Simulation summary

LiCaMg2 (space group P4/mmm) was studied in PBE (remark: doubtful), where its density of states within about 0.2 eV of the Fermi level equals 0.561 states/eV per atom.

A (001) film of In (about 11 Å thick, with Al for the outermost In) was studied in r2SCAN (remark: doubtful: the k-mesh, or the interpolation on it, may be too coarse), where its density of states within about 0.2 eV of the Fermi level equals 0.417 states/eV per atom.

Within LDA, W3Mo (space group Cmmm) is found to have a density of states within about 0.2 eV of the Fermi level of 0.514 states/eV per atom.

The (110) surface of B2 CoFe (space group Pm-3m) (10.0 Å film) was studied in PBE, where its density of states within about 0.2 eV of the Fermi level equals 0.657 states/eV per atom, its spin polarisation near the Fermi level equals -53.26 % and its largest spin moment on one atom equals 2.863 μB.

NaTl-type LiZn(1 1 1) (7.1 Å thin film) was studied in PBE (remark: doubtful), where its density of states within about 0.2 eV of the Fermi level equals 0.326 states/eV per atom.

Within PBE, the (110) surface of MoGeSi (space group I4mm) (9.3 Å film) is found to have a density of states within about 0.2 eV of the Fermi level of 0.555 states/eV per atom.

A freestanding sheet of TiMoS4 (space group Cm) (number of layers: 2) was studied in PBE+D3(BJ), where its density of states within about 0.2 eV of the Fermi level equals 0.546 states/eV per atom.

Fe2PtPd(1 1 0) (space group Pmmm) (4.3 Å thin film) was studied in PBEsol, where its density of states within about 0.2 eV of the Fermi level equals 0.896 states/eV per atom, its spin polarisation near the Fermi level equals -63.97 % and its largest spin moment on one atom equals 2.969 μB.

Within PBEsol, β-cobalt(1 1 1) (6.0 Å thin film) is found to have a density of states within about 0.2 eV of the Fermi level of 1.296 states/eV per atom, a spin polarisation near the Fermi level of -77.47 % and a largest spin moment on one atom of 1.678 μB.

WMo(1 1 0) (space group P4/mmm) (6.7 Å thin film) was studied in PBE, where its density of states within about 0.2 eV of the Fermi level equals 1.039 states/eV per atom.

Ti (space group Fm-3m) was studied in r2SCAN, where its density of states within about 0.2 eV of the Fermi level equals 1.560 states/eV per atom and its mean Fermi velocity equals 3.495 10⁵ m/s.

Within PBEsol, a film with its surfaces parallel to the (0001) planes of CrSn2 (approximately 10 Å thick, with W on the outermost Cr sites) is found to have a density of states within about 0.2 eV of the Fermi level of 0.705 states/eV per atom, a spin polarisation near the Fermi level of -1.43 % and a largest spin moment on one atom of 2.856 μB.

Au3Zn(1 1 1) (space group Pm-3m) (9.3 Å thin film) was studied in PBEsol (remark: doubtful: the k-mesh, or the interpolation on it, may be too coarse), where its density of states within about 0.2 eV of the Fermi level equals 0.228 states/eV per atom.

Within PBE, R8 germanium is found to have a density of states within about 0.2 eV of the Fermi level of 0.131 states/eV per atom.

A freestanding sheet of TaWSe4 (space group C2/m) (number of layers: 1) was studied in LDA, where its density of states within about 0.2 eV of the Fermi level equals 0.555 states/eV per atom.

AlCu(1 1 0) (space group P4/mmm) (7.9 Å thin film) was studied in PBEsol, where its density of states within about 0.2 eV of the Fermi level equals 0.351 states/eV per atom.

CoPtGeSi(1 0 0) (space group Pmn21) (3.5 Å thin film) was studied in PBE, where its density of states within about 0.2 eV of the Fermi level equals 0.624 states/eV per atom.

Within PBE, RhCo2(10-10) (space group P-3m1) (4.5 Å thin film) is found to have a density of states within about 0.2 eV of the Fermi level of 1.404 states/eV per atom, a spin polarisation near the Fermi level of -48.11 % and a largest spin moment on one atom of 1.952 μB.

Within PBE, Ba2Sb(1 0 0) (space group I4/mmm) (5.3 Å thin film) is found to have a density of states within about 0.2 eV of the Fermi level of 1.148 states/eV per atom.

LaRu3SiSb(11-20) (space group P-6m2) (8.6 Å thin film) was studied in PBE, where its density of states within about 0.2 eV of the Fermi level equals 1.068 states/eV per atom.

SiTe2 (silicon ditelluride) (space group P-3m1) was studied in r2SCAN+D3(BJ), where its density of states within about 0.2 eV of the Fermi level equals 0.404 states/eV per atom and its mean Fermi velocity equals 5.451 10⁵ m/s.

B1 niobium carbide(0 0 1) (8.9 Å thin film) was studied in PBE, where its density of states within about 0.2 eV of the Fermi level equals 0.393 states/eV per atom.

Within r2SCAN+rVV10, Pt2SSe3 (space group Cm) is found to have a density of states within about 0.2 eV of the Fermi level of 0.078 states/eV per atom.

EuGe2-type calcium disilicide(11-20) (3.9 Å thin film) was studied in PBE, where its density of states within about 0.2 eV of the Fermi level equals 0.408 states/eV per atom.